First-principles data

With PBEsol, we obtain for SnGeSi2O8 [C2] (remark: doubtful: it includes the strain energy of another functional's geometry) a ΔH_mix relative to GeSiO₄ (F222) and SnSiO₄ (F222) of -2.587 meV atom⁻¹.